magnesium nickel manganese oxide (MgNiMn₃O₈) (R3̄m)
functional: r2SCAN+U shifted to the HSE06 gap
long-wavelength limit of the optical refractive index n∞: 2.29
high-frequency dielectric constant ε∞: 5.23
RI at 589 nm: 2.42
zero-frequency electronic birefringence Δn(0): 0.263
Δn at 589 nm: 0.317
Abbe value: 12

intermetallic Sc₃Ru₂ (I4/mmm)
functional: r2SCAN meta-GGA
g(EF): 0.48 per eV per atom

La6Ge2SiTe3 (C2/m)
functional: r2SCAN+rVV10
Te 5p PDOS at EF (states/eV/Te atom): 0.039

intermetallic ScW₄Mo₅ (P4/mmm)
functional: r2SCAN meta-GGA
g(EF): 0.51 per eV per atom

Li₄GaSbO₆ (C2)
functional: r2SCAN shifted to the HSE06 gap
long-wavelength limit of the optical refractive index n∞: 1.80
high-frequency dielectric constant ε∞: 3.22
RI at 589 nm: 1.82
zero-frequency electronic birefringence Δn(0): 0.035
Δn at 589 nm: 0.036
Abbe value: 53

K₃BAs₂ (C2/c)
functional: r2SCAN+rVV10
electron DOS mass mde: 1.6 m_e
conduction-band effective DOS at 300 K: 5e+19 cm^-3
energy difference between the first and second conduction bands: 0.37 eV
effective mass of holes: 1.3 m_e
mdh*: 1.4 m_e
hole effective density of states (Nv) at 300 K: 4.3e+19 cm^-3

intermetallic BaIrCuGa₂ (P4/mmm)
functional: r2SCAN meta-GGA
Ga 4s PDOS per atom integrated over occupied states: 1.4
centre of gravity of the occupied Ga 4s states with respect to the Fermi energy: -6.61 eV
Ga 4p PDOS per atom integrated over occupied states: 2.3
centre of gravity of the occupied Ga 4p states with respect to the Fermi energy: -3.03 eV

intermetallic Zr₃Fe₈Ga (R3m)
functional: r2SCAN meta-GGA
Ga 4p PDOS per atom integrated over occupied states: 2.6
centre of gravity of the occupied Ga 4p states with respect to the Fermi energy: -3.26 eV